Simulation summary

InCu<sub>2</sub>BTe<sub>4</sub> [I-4] by r2SCAN → mean atomic volume 25.9 Å3/atom
Pb<sub>2</sub>V<sub>3</sub>TiGe<sub>2</sub> [P3m1] by r2SCAN → volumetric mass density 8.265 g/cc, average distance from each atom to its closest neighbor 2.587 Å, lattice constant a 3.598 Å, unit-cell edge length c 13.62 Å, mean bond length between the Pb site and its 6 nearest neighbours 2.899 Å